{"formula": "the gas-phase insertion MoH2Cp2 + SiCl2 → MoH(SiHCl2)Cp2", "xc": "PBE0-D3(BJ)//ωB97X-D3(BJ)", "remark": "the same calculation in ωB97M-V missed its lab check on activation energies; part of the path wasn't followed, so the barrier may be higher", "H(TS) − ΣH(isolated reactants) at 298 K for the singlet path [kJ mol⁻¹]": -5.1}
{"formula": "gas-phase oxidative addition Ru(Me-amd)2(CO) + HCl → RuH(Me-amd)2Cl(CO)", "case": "Me-amd: N,N'-dimethylacetamidinate", "xc": "ωB97M-V//ωB97X-D3(BJ)", "remark": "this method missed its lab check on activation energies; part of the path wasn't followed, so the barrier may be higher; one step's saddle wasn't found in DFT", "singlet TS enthalpy at 298 K with respect to the isolated reactants (step 1 of 2) [kJ mol⁻¹]": -22.2}
{"formula": "addition channel of the gas-phase WO2Cl2 + HCHO reaction leading to W(HCOO)(OH)Cl2", "xc": "r2SCAN-D4//ωB97X-D3(BJ)", "remark": "not checked against measurements; strong spin-orbit coupling is left out", "singlet TS enthalpy at 298 K with respect to the isolated reactants (step 1 of 2) [kJ mol⁻¹]": 24.1}
{"formula": "gas-phase oxidative addition Mo(CH2CHCH2)Cp(CO) + H2 → MoH2(CH2CHCH2)Cp(CO)", "xc": "r2SCAN-D4//ωB97X-D3(BJ)", "remark": "the same calculation in ωB97M-V missed its lab check on activation energies", "singlet TS enthalpy at 298 K with respect to the isolated reactants (step 2 of 2) [kJ mol⁻¹]": -89.1}
{"formula": "the gas-phase ligand exchange MoO2F2 + AlH3 → MoH(O)2F + AlH2F", "xc": "r2SCAN-D4//ωB97X-D3(BJ)", "remark": "not checked against measurements", "singlet TS enthalpy at 298 K with respect to the isolated reactants (step 2 of 2) [kJ mol⁻¹]": -93.1}
{"formula": "gas-phase reaction between MoOF4 and SiCl3 yielding MoOF3 and SiCl3F by abstraction", "xc": "PW6B95-D3(BJ)//ωB97X-D3(BJ)", "remark": "the same calculation in ωB97M-V missed its lab check on activation energies; part of the path wasn't followed, so the barrier may be higher", "transition-state enthalpy at 298 K (relative to the separated reactants, doublet path) [kJ/mol]": -24.9}
{"formula": "homogeneous gas reaction in which TaF5 and BCl3 swap ligands to yield TaClF4 and BCl2F", "xc": "ωB97M-V//ωB97X-D3(BJ)", "remark": "not checked against measurements", "singlet TS enthalpy at 298 K with respect to the isolated reactants (step 2 of 2) [kJ mol⁻¹]": -32.6}
{"formula": "gas-phase ligand exchange Ru(CH3)Cp(CO)2 + AlH3 → RuH(CH3)(CO)2 + AlH2Cp", "xc": "PBE0-D3(BJ)//ωB97X-D3(BJ)", "remark": "not checked against measurements", "singlet TS enthalpy at 298 K with respect to the isolated reactants (step 2 of 2) [kJ mol⁻¹]": -19.3}